First-principles data

orthorhombic At1 Hf1 N1 (Pmmn, #59) was studied in r2SCAN+rVV10, where its hole density of states mass equals 0.69 m_e, its effective density of valence states at 300 K equals 1.4e+19 per cm³ and its distance to the next valence band equals 0.33 eV.
Within r2SCAN+rVV10, monoclinic lithium propionate (C3H5LiO2) (P2_1/c, #14) is found to have a hole density of states mass of 17 m_e, an effective density of valence states at 300 K of 1.8e+21 per cm³ and a distance to the next valence band of 0.00 eV.
Within r2SCAN+rVV10, monoclinic As1 O4 Ta1 (C2/m, #12) is found to have a hole density of states mass of 4.3 m_e, an effective density of valence states at 300 K of 2.3e+20 per cm³ and a distance to the next valence band of 0.27 eV.
Within r2SCAN+rVV10, triclinic Cl4 Tc1 Tl1 (P-1, #2) is found to have a hole density of states mass of 4.0 m_e, an effective density of valence states at 300 K of 2e+20 per cm³ and a distance to the next valence band of its spin of 0.05 eV.